Calculated properties

compound; symmetry; case; functional; remark; result
LaPd2Sb2; P4/nmm; +2.25% shear strain between [110] and [001]; GGA-PBE; doubtful: the cells may differ in a second way, such as a distortion that only some of them made, so their differences needn't come from the stated change; "DOS near EF (about ±0.2 eV) 0.409 states/eV per atom; strain energy per atom 0.285 meV per atom; σ_shear 0.461 GPa"
SnS; -; two-dimensional structure, on the lattice of SnSe; HSE06@PBE; -; electron affinity 3.19 eV
monoclinic ZnN2H4S; P2_1, monoclinic; -; PET-OMAD-S (machine-learned potential); -; V/N 9.9 A^3/atom
La2ZnTi3O10; I-4m2; +0.8% biaxial strain in the (110) plane; GGA-PBE; -; "strain energy per atom 1.033 meV per atom; mean biaxial stress (tension positive) 1.869 GPa"